Calculated properties

Within hybrid DFT (HSE06), BaVO₃Cl (space group #62) is found to have an electronic permittivity of 3.64, a refractive index of 1.91, a birefringence of 0.238, a reflectance below the gap of 0.098 and an electronic polarisability of 11.4 Å³ per formula unit.

K₂InP₂S₇ (space group #12) was studied in r²SCAN and r²SCAN+rVV10, where its electronic permittivity equals 4.22, its ionic permittivity equals 3.64, its refractive index equals 2.05, its birefringence equals 0.273, its reflectance below the gap equals 0.119 and its electronic polarisability equals 37.6 Å³ per formula unit.

Within hybrid DFT (HSE06), SrZnMnF6 (space group P312) is found to have an electronic permittivity of 2.10, a refractive index of 1.45, a birefringence of 0.025, a reflectance below the gap of 0.034 and an electronic polarisability of 8.50 Å³ per formula unit.

Lu3CuO6 (space group P-1) was studied in hybrid DFT (HSE06), where its electronic permittivity equals 4.72, its refractive index equals 2.17, its birefringence equals 0.408, its reflectance below the gap equals 0.137 and its electronic polarisability equals 16.1 Å³ per formula unit.

Within hybrid DFT (HSE06), Ba₂SrV₂O₈ (space group #166) is found to have an electronic permittivity of 3.53, a refractive index of 1.88, a birefringence of 0.028, a reflectance below the gap of 0.093 and an electronic polarisability of 21.9 Å³ per formula unit.

Within hybrid DFT (HSE06), Ba2CoSbO6 (space group I4/mmm) is found to have an electronic permittivity of 4.96, a refractive index of 2.23, a birefringence of 0.239, a reflectance below the gap of 0.145 and an electronic polarisability of 18.2 Å³ per formula unit.

C₁₂H₁₂Na₂O₁₄Rb₂ (space group #2) was studied in hybrid DFT (HSE06), where its electronic permittivity equals 2.30, its refractive index equals 1.52, its birefringence equals 0.064, its reflectance below the gap equals 0.042 and its electronic polarisability equals 32.3 Å³ per formula unit.

Within hybrid DFT (HSE06), CrF2 (space group P21/c) is found to have an electronic permittivity of 2.42, a refractive index of 1.56, a birefringence of 0.017, a reflectance below the gap of 0.047 and an electronic polarisability of 3.01 Å³ per formula unit. Experiment gives CrF2 (P21/c) a refractive index of 1.525 (at 589 nm, greatest principal value).

Within r²SCAN+U and HSE06, Y₂MnSnO₆ (space group #146) is found to have an electronic permittivity of 3.86, an ionic permittivity of 9.81, a refractive index of 1.96, a birefringence of 0.044, a reflectance below the gap of 0.106 and an electronic polarisability of 15.3 Å³ per formula unit.

B1 strontia was studied in hybrid DFT (HSE06), where its electronic permittivity equals 3.36, its refractive index equals 1.83, its birefringence equals 0.000, its reflectance below the gap equals 0.087 and its electronic polarisability equals 3.61 Å³ per formula unit. In the lab, it shows an electronic permittivity of 3.3 (from n squared) and a refractive index of 1.87 (at 589.3 nm, 293 K).

Cu₂SnF₈ (space group #12) was studied in hybrid DFT (HSE06), where its electronic permittivity equals 2.33, its refractive index equals 1.53, its birefringence equals 0.060, its reflectance below the gap equals 0.043 and its electronic polarisability equals 10.0 Å³ per formula unit.

Within DFT (r2SCAN), cristobalite-type boron arsenate (space group #82) is found to have an electronic permittivity of 2.85, an ionic permittivity of 2.57, a refractive index of 1.69, a birefringence of 0.016, a reflectance below the gap of 0.066 and an electronic polarisability of 6.25 Å³ per formula unit. Experiment gives it a refractive index of 1.68 (tetragonal, at 589 nm).

Within hybrid DFT (HSE06), MgCr₂F₁₂ (space group #2) is found to have an electronic permittivity of 2.60, a refractive index of 1.61, a birefringence of 0.022, a reflectance below the gap of 0.055 and an electronic polarisability of 14.6 Å³ per formula unit.

Sr3GdRhO6 (space group R-3c) was studied in hybrid DFT (HSE06), where its electronic permittivity equals 4.17, its refractive index equals 2.04, its birefringence equals 0.178, its reflectance below the gap equals 0.117 and its electronic polarisability equals 19.4 Å³ per formula unit.

trivanadium pentoxide (space group #2) was studied in hybrid DFT (HSE06), where its electronic permittivity equals 6.13, its refractive index equals 2.48, its birefringence equals 0.199, its reflectance below the gap equals 0.180 and its electronic polarisability equals 12.4 Å³ per formula unit. When V3O5 (semiconducting low-temperature phase, P2/c) is measured, the electronic permittivity is 3.3 (single crystal, 296 K, reflectance spectra).

Pb₅S₂I₆ (space group #12) was studied in hybrid DFT (HSE06), where its electronic permittivity equals 6.80, its refractive index equals 2.61, its birefringence equals 0.186, its reflectance below the gap equals 0.199 and its electronic polarisability equals 73.1 Å³ per formula unit.